DFT results

We ran r²SCAN on a dilute Sn solute in TiIrSi [Pnma, no. 62] and found that its enthalpy of dissolution per Sn atom is 1.10 eV, its E_sol(Sn) at the solubility limit is 1.36 eV and its change in supercell volume due to one Sn atom is 10.3 Å3.